Within r2SCAN, Ti3In (I4/mmm) is found to have a shear modulus of 59 GPa and a Young's modulus of 148 GPa.